First-principles data

PBE run on Ni₆GeSi (P4/mmm), (001) biaxial strain, ε = -3% finished: a-axis lattice constant = 3.435 Å, length of lattice vector c = 7.299 Å, ρ_calc = 8.731 g/cm3, nearest-neighbor distance averaged over all atoms = 2.429 Å, shortest Ni nearest-neighbour distance = 2.429 Å, longest Ni–X distance (X = first-shell neighbor) = 2.541 Å
r2SCAN run on Be₃AlPBi₂ (P6̄m2), pressure: 8 GPa finished: N(E) within ~0.2 eV of EF = 0.207 states/eV per atom
MACE-MPA-0 (machine-learned potential) run on In₈P₃NAs₄ (R3m) finished: c44 = 20.21 GPa, Poisson's ratio from the Hill-averaged bulk and shear moduli = 0.326, hardness (Vickers, empirical estimate) = 3.563 GPa, vL (polycrystal) = 4.195 km/s, isotropic aggregate VS = 2.130 km/s, elastic Debye temperature θD = 238.6 K
LDA run on IrPd (P3̄m1) finished: N(E) within ~0.2 eV of EF = 1.141 states/eV per atom
PBE run on K2TaNbO6 (P4mm), +1.5% uniaxial strain along [100] (remark: doubtful) finished: electron band mass = 0.42 m_e
LDA run on Y₂AgO₄ (I4/mmm) (remark: doubtful) finished: N(E) within ~0.2 eV of EF = 0.074 states/eV per atom
Stillinger-Weber (force field) run on Zn₈S₅Se₃ (P3m1), (0001) biaxial strain, ε = +1% finished: volume per atom = 21 Å3/atom
rSCAN run on lanthanum scandium oxide (C2/m) finished: electron band mass = 1.05 m_e
PBE run on Ga₃Al₂As₄P (R3m) (remark: doubtful) finished: relative permittivity εr (electronic contribution, averaged over directions) = 11.65, mean long-wavelength refractive index = 3.414
PBE run on Al₅InSb₆ (P31m), (0001) biaxial strain, ε = -1% finished: volume per atom = 31 Å3/atom
SevenNet-0 (machine-learned potential) run on Mn5Pt2Pd3 (P2/m) finished: frequency of the lowest Γ-point optical mode (negative values denote imaginary frequencies) = 56.58 1/cm
PBEsol run on MnCoPt₆ (Pmm2) finished: calculated band gap = 0.0 eV